[r2SCAN meta-GGA] zirconium oxide (Zr3O) (P-31m), (2-1-11)-oriented surface: work function = 3.6 eV